Calculations on an interstitial Ag atom (Ag_i) in Nb (niobium) in Im-3m with DFT (r2SCAN) (remark: not checked against measurements) yield a solution energy (against bulk Ag) of 4.10 eV.
With PBEsol on r2SCAN geometries, we obtain for Si on V's site in VN in P-6m2 (rich limits set by the pure elements or spontaneous vacancies, ignoring other compounds) (remark: not checked against measurements) a solution energy (V-rich, Si from bulk Si) of 3.55 eV and a solution energy (N-rich, Si from bulk Si) of 0.80 eV.
With DFT (r2SCAN), we obtain for an Ir-on-Ru substitution (Ir_Ru) in RuSi (ruthenium monosilicide) in Pm-3m (rich limits from the elemental reference phases or the onset of spontaneous vacancy formation, neglecting secondary compound phases) (remark: not checked against measurements) a solution energy (Ru-rich, Ir from bulk Ir) of -0.47 eV and a solution energy (Si-rich, Ir from bulk Ir) of -0.74 eV.
Calculations on a Ti-on-Mo substitution (Ti_Mo) in Mo2C (dimolybdenum carbide) in Pbcn with PBEsol on r2SCAN geometries (remark: not checked against measurements) yield a solution energy (against bulk Ti and bulk Mo) of -1.35 eV.